interstitial C near the interface of SiO2 on 4H-SiC(1-100), 1.0 Å into the amorphous SiO2 from interface 2, bonded to 1 C + 3 Si at charge +2, bonded to 1 C + 2 Si at charge -2 | HSE06 (remark: one site in one model; a metastable level; its depth differs with its charge; this method missed its lab check) | transition level above valence band of 4H-SiC (+2/+1): 0.41 eV | transition level below conduction band of 4H-SiC (+2/+1): 2.72 eV | transition level above valence band of amorphous SiO2 (+2/+1): 2.88 eV | transition level below conduction band of amorphous SiO2 (+2/+1): 4.59 eV
H3PO4-induced splitting of SiF3-OSiH3 (SiO2 model cluster) at its Si–O bond under aqueous conditions, no extra explicit H2O, [etchant] = 1 M, associative mechanism | DLPNO-CCSD(T)/CBS//B3LYP-D4 plus ωB97M-V/SMD solvation (remark: this method missed its lab check) | Gibbs energy of the reactant complex relative to the separated reactants (25 °C): 26.0 kJ/mol | Gibbs energy of the first transition state relative to the separated reactants (Si-O forms, 25 °C): 34.8 kJ/mol | Gibbs energy of the first intermediate relative to the separated reactants (adduct, 25 °C): 29.7 kJ/mol | Gibbs energy of the second intermediate relative to the separated reactants (adduct, 25 °C): 53.2 kJ/mol | Gibbs energy of the third transition state relative to the separated reactants (Si-O breaks, 25 °C): 62.0 kJ/mol | Gibbs energy of the product complex relative to the separated reactants (25 °C): 44.0 kJ/mol
oxygen-transfer redox reaction Pt(PF3)3(g) + N2O(g) → PtO(PF3)3(g) + N2(g) | ωB97X-D3(BJ) | transition-state entropy at 298 K and 1 bar (relative to the separated reactants, triplet path, step 2 of 2): -124.2 J/(mol K) | zero-point contribution to the transition-state enthalpy (relative to the separated reactants, triplet path, step 2 of 2): -8.3 kJ/mol
bare tetragonal SrTiO3(001), TiO2-ended, ordered monolayer of the carboxylic acid C5H10O2 (R-COOH → RCOO* + H*, R = butyl, H* on a surface anion), molecular coverage 4.95 nm⁻², 3 per periodic cell | BEEF-vdW on rev-vdW-DF2 geometries (remark: this kind of calculation missed its lab check; such changes were mostly too negative) | change in work function on coating (the step in the vacuum level, with no band bending): -0.61 eV
SiH3Cl* → SiH2Cl* + H* on Si-terminated NbSi2(10-12) with 13.7 Si/nm² preadsorbed, surface cell area 1.53 nm² | r²SCAN+rVV10//rev-vdW-DF2 (remark: not checked against measurements; the surface itself rearranges; the layer has a lower arrangement that the search missed) | reaction energy (each species adsorbed separately): -1.09 eV
cleavage of the Si–H bond in Si(SiH3)3-H (Si cluster model) by aqueous OH⁻, no extra explicit H2O, [etchant] = 1 M, associative mechanism | r²SCAN-D4/SMD//B3LYP-D4 (remark: this method missed its lab check; the change with temperature is unreliable; with so few waters the barrier may be far off) | log10 of the Eyring rate per bond in s⁻¹ (80 °C, 1 mol/L of etchant): 6.5
cubic rhodium aluminide (#221), In diffusing by the vacancy mechanism, on the Rh sublattice, in a pair with one Rh vacancy | optB86b-vdW on r²SCAN geometries (remark: not checked against measurements; may not be converged with the cell's size) | solute-vacancy binding energy (positive if they attract): 0.27 eV
α-gallium(III) nitride, nearest-neighbor Ge_Ga–Cd_Ga pair, charge +1, spin 1/2, about C1 symmetry, nucleus: Ga with 4 N at 1.93 to 1.95 Å, 1.95 Å from the atom with the most spin, the lower in isotropic coupling's size of 2 such | HSE06 (remark: the isotropic part lacks core polarization) | isotropic ⁶⁹Ga hyperfine coupling a: -85.8 MHz | axial ⁶⁹Ga hyperfine coupling b (A∥ = a + 2b): 1.32 MHz
HfSiO4 (I41/amd), Ti on Hf's site next to a vacancy of O, charge -2, spin 1, about Cs symmetry, nucleus: O with 1 Si at 1.61 Å, 1 Hf at 2.17 Å and 1 Ti at 2.21 Å, 2.21 Å from the atom with the most spin, mean of 2 alike | HSE06 | principal ¹⁷O hyperfine value (smallest in size): 1.15 MHz | principal ¹⁷O hyperfine value (middle in size): 2.44 MHz | principal ¹⁷O hyperfine value (largest in size): 3.35 MHz | core-polarization part of the isotropic ¹⁷O hyperfine coupling: 0.15 MHz
β-gallium(III) oxide, P_O, 4i site, CN = 3 (Ga), mean d = 1.87 Å | HSE06 (remark: not checked against measurements) | highest stable charge: 7 e
amorphous Ga-Zn mixed oxide with a molar Ga-to-Zn ratio of 1:1, O atom (bonded to 2 Ga and 1 Zn; to 3 Ga without the defect; 3.35 Å from the defect) at an O vacancy holding one H (charge +1; as H on metal; the missing O was bonded to 1 Ga and 2 Zn; nearest metals Zn at 1.6 Å, Zn at 1.9 Å, Ga at 2.8 Å, Ga at 3.2 Å and Ga at 3.4 Å) | HSE06 on r²SCAN geometries (remark: such values missed their lab check; a learned potential made the glass; includes a lasting rearrangement of the glass) | quadrupole coupling C_Q of ¹⁷O: 4.72 MHz
short-circuited Mo(110)/Hf0.5Zr0.5O2(001)/Mo(110) capacitor with a polar Pca2_1 film, 8 cation planes thick, ordered alloy, bcc Mo strained to fit the film, single domain, polarization counted from cubic fluorite, with Sn in place of all the outermost cations at its top interface, at the bottom electrode | r²SCAN+rVV10 (remark: this method missed its lab check; an interface reacted; includes any change in the interface's bonding) | change in the electron barrier on polarization switching (pointing away from the electrode minus toward it): 0.13 eV | effective screening length: 0.012 Å
α-cristobalite SiO2(101) with 4.9 single silanols per nm², band of the rock of CH3 bonded to Si (the highest in wavenumber of 3 such; 3 modes per cell) at the reacting site before the step O-SiMe3* + MgCp2 → O-Mg(C5H5)* + Si(C5H5)Me3 (earlier: SiMe3(NMe2) binds at O-H and loses NMe2 as HNMe2), 1.6 nm² cell | r²SCAN+rVV10 | share of the named motion in the band: 69 %
wurtzite AlN (P63mc), Pd on Al's site, net spin 3 μB at charge 0 and 2 μB at charge -1 | HSE06 + one-dimensional multiphonon theory (remark: other routes probably dominate; such values missed their lab check badly, and real capture can be far faster) | direct multiphonon capture cross-section at 300 K (hole capture at charge -1): 2.2e-24 cm² | direct multiphonon capture cross-section at 150 K (hole capture at charge -1): 1.9e-24 cm² | direct multiphonon capture cross-section at 450 K (hole capture at charge -1): 5.9e-24 cm² | direct multiphonon capture coefficient at 300 K (hole capture at charge -1): 2e-17 cm³/s | activation energy of the capture cross-section near 300 K (hole capture at charge -1): 0.04 eV
gaseous GaH2(NiPr2), name: (diisopropylamido)dihydridogallium | binary-encounter-Bethe (BEB) theory on G0W0 levels//ωB97X-D3(BJ) (remark: not checked against measurements) | total electron-impact ionization cross section at 70 eV: 23.9 Å² | total electron-impact ionization cross section at 100 eV: 23.3 Å² | total electron-impact ionization cross section at 200 eV: 18.6 Å² | total electron-impact ionization cross section at 500 eV: 11.1 Å² | total electron-impact ionization cross section at 1000 eV: 6.81 Å²
ordered Hf0.5Zr0.5O2 (#7), nearest-neighbor Y_Hf–F_O pair, polar orthorhombic phase, Hf and Zr in alternate (001) planes, charge +1, spin 1/2, on the O site with 2 Hf and 1 Zr at a mean 2.11 Å, about C1 symmetry, nucleus: Zr with 7 O at 2.09 to 2.26 Å, 2.12 Å from the atom with the most spin | r²SCAN on HSE06 geometries (remark: a lower, rearranged state exists; the isotropic part is numerically unsure by about 3 MHz; the isotropic part lacks core polarization; in a test radical the isotropic part was over 25% off the all-electron value) | isotropic ⁹¹Zr hyperfine coupling a: 9.84 MHz
m-hafnia, nearest-neighbor F_O–Ba_Hf pair, O site type: 3 × Hf at mean 2.08 Å, spin polarization 1 μB at q = +2 and 0 μB at q = +1 | HSE06 (remark: from an extrapolated curve; such values missed their lab check) | relaxation energy (charge +2, from the geometry of charge +1): 1.08 eV | Huang Rhys factor (charge +2, from the geometry of charge +1): 36
LaAlO3 in the amorphous state, one He atom, at one cell's bottleneck, in a ring of 3 Al, 1 La and 4 O atoms, centred 2.04 Å from the nearest atom of the undisturbed glass, closest contact He to O 2.20 Å, at the transition state | r²SCAN+rVV10 (remark: a learned potential made the glass) | harmonic wavenumber of the guest with the glass held still (highest mode): 730 cm-1 | harmonic wavenumber of the guest with the glass held still (2nd highest mode): 540 cm-1
hydroxylated anatase TiO2(001) with 4.7 terminal OH/nm², reaction O-H* + O-TiBr3* → (O)2TiBr2* + HBr (later ligand exchange; following O-H* + TiBr4 → O-TiBr3* + HBr; the grafted Ti is bonded to one O and one OH of the surface), 1.28 nm² surface cell | rev-vdW-DF2//r²SCAN+rVV10 (remark: not checked against measurements) | reaction energy (to the separated products): 0.35 eV | reaction energy (to the adsorbed products, before desorption): 0.12 eV | desorption energy of the gaseous product: 0.23 eV
SiO2 on polar-face GaN, N atom (bonded to 1 Si at 1.89 Å and 3 Ga at 1.95 to 2.00 Å; bonded to the added Si; 1.3 Å into the GaN from the interface at the Ga face (0001) of GaN) at a Ga dangling bond (backed by three N) with Si in place of the Ga (charge 0; 0.6 Å into the GaN from the interface at the Ga face (0001) of GaN) in a stack | HSE06 ΔSCF (remark: atoms' shifts narrowly missed their lab check; one small model of the interface) | core-level N 1s binding-energy shift (relative to the mean line inside the GaN without the defect): -0.28 eV
V_O in a-Al-Sn-Zn-O (Al:Sn:Zn = 1:2:4), avg. over sites | HSE06 + transition-state theory with r²SCAN prefactors (remark: a learned potential made the glass; not checked against measurements) | log10 of the lowest-barrier hop's rate per second (charge +2, the vacancy moves, at 100 °C): 4.3 | log10 of the lowest-barrier hop's rate per second (charge +2, the vacancy moves, at 250 °C): 6.8 | log10 of the lowest-barrier hop's rate per second (charge +2, the vacancy moves, at 400 °C): 8.2
Cl diffusion along the coincidence interface of W(001) with TiN(001), surface cell ratio 8:9, misorientation 45°, ε1 = -0.2% and ε2 = -0.2% in TiN | r2SCAN (remark: this method missed its lab check; an idealized interface) | migration barrier of the pair of substitutional Cl and a vacancy on W sites (along [010]): 3.19 eV | migration barrier of the pair of substitutional Cl and a vacancy on W sites (along [-100]): 3.19 eV | migration barrier of the Cl interstitial or interstitialcy (along [010]): 2.89 eV
gaseous Ni(PF3)3, name: tris(trifluorophosphine)nickel | binary-encounter-Bethe (BEB) theory on Hartree-Fock orbitals with an ωB97M-V threshold (remark: not checked against measurements; its ionization threshold is unsure) | electron-impact ionization rate coefficient (Maxwellian electrons, kT = 2 eV): 1.6e-16 m³/s | electron-impact ionization rate coefficient (Maxwellian electrons, kT = 3 eV): 1.3e-15 m³/s | electron-impact ionization rate coefficient (Maxwellian electrons, kT = 5 eV): 9.7e-15 m³/s
heavily rhenium-doped β-Ga2O3 (C2/m) with dopants occupying 8.33% of the gallium sites (3.2×10²¹ atoms/cm³), neutral dopants in a periodic supercell, site with 6 O neighbours, lattice fixed at the undoped host's r2SCAN values | r2SCAN (remark: not checked against measurements; dopant states pin the Fermi level, so the carrier count is an estimate) | change from spin-orbit coupling in the Fermi level's depth in the band (undoped host with as many electrons in rigid bands): 0.000 eV
CH3CH2OH* → CH3CHOH* + H* step on the (0001) facet of Ru precovered with 2.9 TMM per nm², 1.02 nm² cell, tmm: trimethylenemethane | harmonic transition-state theory on rev-vdW-DF2 (remark: this method missed its lab check on clean surfaces' barriers) | log10 of the forward rate constant in s⁻¹ (200 °C): -1.7 | log10 of the forward rate constant in s⁻¹ (300 °C): 0.4 | log10 of the forward rate constant in s⁻¹ (400 °C): 1.9 | log10 of the backward rate constant in s⁻¹ (300 °C, per site at unit coverages): 5.8 | log10 of the reaction probability per collision from the gas (300 °C, if the layer doesn't block it): -12.6
SiH3 adsorbed on Si-terminated tetragonal WSi2(112) precovered with 16.9 F per nm², 1.24 nm² cell | rev-vdW-DF2 (remark: the surface itself rearranges; the layer rearranges into a higher form than its reference, and a lower one may exist; the layer has a lower arrangement that the search missed; may include a further rebuilding of the surface) | shortest bond from adsorbate Si to surface Si: 2.36 Å | Si-H bond length within the adsorbate: 1.49 Å
amorphous Si3N4 with NH2 and NH surface densities of 4.3 and 4.3 nm⁻², etch step (*N)3SiF + HF(g) + HF(g) → (*N)2SiF2 + *NH + HF(g) (HF breaking the Si-N back bond, with a second HF as the proton's relay), Si site with initial bond lengths Si-F 1.60 Å and Si-N 1.73, 1.76, 1.78 Å, breaking the 1.78 Å bond, 1.16 nm² cell | HSE06-D3(BJ)//r²SCAN+rVV10 (remark: r2SCAN+rVV10 missed its lab check on barriers; a higher saddle may lie on the way; its edge-sharing tetrahedra may be unusually reactive; one patch of a glass that a learned potential made; one site of one small amorphous model; the surface is metastable, as it has a lower form) | transition-state energy (relative to the separated reactants): -0.55 eV | reverse barrier (from the adsorbed products): 1.78 eV
Mn substituting for Ni at the coincidence interface of NiAl(110) with Si-terminated 3C-SiC(111), substituting for Ni 0.9 Å from the interface plane, one solute atom per 1.16 nm², matched at 10:14 surface cells, rotated by 10.9°, SiC strained by 1.4% and -0.6% | r2SCAN (remark: not checked against measurements; an idealized interface, with no sites tried inside the SiC) | segregation energy from a substitutional site in bulk NiAl (negative if bound): -0.63 eV
the reaction CH3CH2OH* → CH2CH2OH* + H* on Ir(111) precovered with 1.9 (Cp) per nm², 1.61 nm² cell | RPBE//rev-vdW-DF2 (remark: the layer has a lower arrangement that the search missed; the reactant is unbound in this method, so this means little) | activation barrier from the adsorbed reactant: 1.09 eV
intermediate in the gas-phase ligand-exchange reaction TaHI4 + AlH3 → TaH2I3 + AlH2I, singlet, with both the reactant and the product bonds | ωB97M-V//ωB97X-D3(BJ) (remark: not checked against measurements) | enthalpy at 298 K relative to the separated reactants: -124.3 kJ/mol
monoclinic Al7BN8 (#8), Nb_B, ordered phase of the alloy | DD-RSH-CAM (remark: less sure for a partly filled d or f shell; the carriers may be the host's own; a charge may not be stable) | transition level above valence band (0/-1): 5.15 eV | transition level below conduction band (0/-1): 0.75 eV
Mo (Im-3m), ordered alloy with P on 1 of 16 Mo sites, neutral Mo15P cell of symmetry Pm-3m | r2SCAN (remark: good to about 1 Å³) | volume change per P atom (from the pure host): -4.5 Å³